First-principles data

At the r2SCAN+rVV10 level, the reaction C5H14NSi* + NH3 → SiMe3(NMe2) + NH2* at a full inhibitor layer of (dimethylamino)trimethylsilane (bound by SiMe3(NMe2) → SiC5H14N* + ½ H2; 2.0 per nm²) on clean W(110) (1.48 nm² periodic slab model) shows a Bader charge of the reacting C atom at the transition state of -1.10 e and a Bader charge of the reacting H atom at the transition state of 0.27 e.